Formula, Symmetry, Case, Method, Remark, Highest Γ-point phonon frequency [cm^-1]
BaY2O4, Cmcm, on the lattice of BaLa2O4, PBEsol, without LO-TO splitting, 470
tetragonal SrFeCoSi2, I-4m2, +2.25% (001) biaxial strain, r²SCAN, without LO-TO splitting, 397
tetragonal SrIr2B2N, I4/mmm, under 5 GPa pressure, HSE06, without LO-TO splitting, 1204
cubic BaSrAgBi, F-43m, under 2 GPa pressure, r²SCAN, without LO-TO splitting, 105
monoclinic LuYO4, Cm, -, PBEsol, without LO-TO splitting, 893
Mo2STe3, P-3m1, -2% biaxial strain in the (0001) plane, r²SCAN+rVV10, without LO-TO splitting, 410
Lu3AlC2F4, Cm, -, r²SCAN, without LO-TO splitting, 672
rhombohedral Ge2Te3, R-3m, -, r²SCAN+rVV10, without LO-TO splitting, 205
trigonal InGa3P3Sb, P3m1, -, optPBE-vdW, without LO-TO splitting, 344
tetragonal XeF2, I4/mmm, under 4 GPa pressure, rVV10, without LO-TO splitting, 463
tetragonal In3BP4, P-4m2, -, PET-OMAD-S (machine-learned potential), without LO-TO splitting, 572
trigonal NaK2I3, P-3m1, -, PET-OMat-S (machine-learned potential), without LO-TO splitting, 139
Au2CdI4, P-42m, on the lattice of Ag2CdI4, PET-OMat-S (machine-learned potential), without LO-TO splitting, 125
rhombohedral Ga3Al2P3Sb2, R3m, -, r²SCAN, without LO-TO splitting, 442
Ag2LaInSi, I4mm, -, PET-OMat-S (machine-learned potential), without LO-TO splitting, 286
tetragonal Sr2Fe2OS2Cl2, I4/mmm, -, PBEsol, without LO-TO splitting, 355
cubic Y3AlO, Pm-3m, -, PBEsol, without LO-TO splitting, 432
tetragonal Na3TaSe4, I-42m, -, PBEsol, without LO-TO splitting, 275
trigonal HfZr3CN3, P3m1, -, PBEsol, without LO-TO splitting, 679
CdZnS2, P-4m2, "+1.6% uniaxial strain along [001], other dimensions held", PBEsol, without LO-TO splitting, 301
Ruddlesden–Popper Sr3Ti2O7, I4/mmm, applied [100]–[001] shear of +1.5%, r²SCAN, without LO-TO splitting, 689
RbK2InCl4, P2/m, -0.75% biaxial strain in the (001) plane, r²SCAN, without LO-TO splitting, 151
orthorhombic WTiMo2Te8, Pmm2, under 2 GPa pressure, rVV10, without LO-TO splitting, 275
LaCuSe2, R-3m, -, PET-MAD-S 1.6 (machine-learned potential), without LO-TO splitting, 317
Li2MoOF5, Cm, -, r²SCAN, without LO-TO splitting, 984
cubic Mg2NiPd, Fm-3m, -, PBEsol, without LO-TO splitting, 308
trigonal Mo3S3Se2Te, P3m1, -, GFN1-xTB (tight binding), doubtful: it relaxed to a cell whose proportions differ from the given one's by over 8%; without LO-TO splitting, 381
rhombohedral Pb3HgSTe3, R3m, -, PET-MAD-S 1.6 (machine-learned potential), without LO-TO splitting, 181
hexagonal AgAuAl2O4, P-6m2, under 2.5 GPa pressure, PBEsol, without LO-TO splitting, 787
WO2, Fm-3m, -, LDA, without LO-TO splitting, 568
monoclinic MgCd2SbClI2, Pm, -, MACE-MPA-0 (machine-learned potential), without LO-TO splitting, 239
cubic Ru3Pt, Pm-3m, constrained to the Fe3Pt lattice, r²SCAN, without LO-TO splitting, 225